Computed values

At the r²SCAN + spin-orbit coupling level, conduction electrons in ReO3-type AlF₃ shows a highest power factor over relaxation time (300 K) of 3.2 ×10¹⁰ W/(m K² s), a highest power factor over relaxation time (600 K) of 8.9 ×10¹⁰ W/(m K² s) and a highest power factor over relaxation time (900 K) of 16 ×10¹⁰ W/(m K² s).

According to r²SCAN + spin-orbit coupling, electrons in Sr3Sc2O6 (I4/mmm) has a highest power factor over relaxation time (300 K) of 6.0 ×10¹⁰ W/(m K² s), a highest power factor over relaxation time (600 K) of 12 ×10¹⁰ W/(m K² s) and a highest power factor over relaxation time (900 K) of 17 ×10¹⁰ W/(m K² s).

At the r²SCAN + spin-orbit coupling level, positive charge carriers (holes) in La₂O₇Zr₂ (C2/m) shows a highest power factor over relaxation time (300 K) of 17 ×10¹⁰ W/(m K² s), a highest power factor over relaxation time (600 K) of 23 ×10¹⁰ W/(m K² s) and a highest power factor over relaxation time (900 K) of 25 ×10¹⁰ W/(m K² s).

At the HSE06 + spin-orbit coupling level, conduction electrons in BaCu₂S₄Si (I222) shows a highest power factor over relaxation time (300 K) of 3.7 ×10¹⁰ W/(m K² s), a highest power factor over relaxation time (600 K) of 12 ×10¹⁰ W/(m K² s) and a highest power factor over relaxation time (900 K) of 21 ×10¹⁰ W/(m K² s).